Calculated properties

wurtzite GaN (P63mc), Pd on Ga's site, charge +1, spin 1, about C3v symmetry; DD-PBE0 on HSE06 geometries; summed spin population Σρ(Ga) 0.05 electrons; summed spin population Σρ(N) 1.16 electrons; summed spin population Σρ(Pd) 0.80 electrons